DFT results

Within r2SCAN+rVV10, SnLu2At2 (R-3m, rhombohedral) is found to have an average volume of lutetium atoms by Bader partitioning of 16.9 Å³, an average volume of tin atoms by Bader partitioning of 40.2 Å³ and an average volume of astatine atoms by Bader partitioning of 49.9 Å³.
Within r2SCAN, K2NaO8 (P-1, triclinic) is found to have an average volume of potassium atoms by Bader partitioning of 19.3 Å³, an average volume of sodium atoms by Bader partitioning of 7.8 Å³ and an average volume of oxygen atoms by Bader partitioning of 15.3 Å³.
NaInGe2Cl8 (P-1) was studied in r2SCAN+rVV10, where its average volume of sodium atoms by Bader partitioning equals 9.5 Å³, its average volume of indium atoms by Bader partitioning equals 13.8 Å³, its average volume of germanium atoms by Bader partitioning equals 19.4 Å³ and its average volume of chlorine atoms by Bader partitioning equals 31.5 Å³.
Within r2SCAN, CoCrTi2 (Fm-3m, cubic) is found to have an average volume of titanium atoms by Bader partitioning of 10.8 Å³, an average volume of chromium atoms by Bader partitioning of 16.6 Å³ and an average volume of cobalt atoms by Bader partitioning of 18.1 Å³.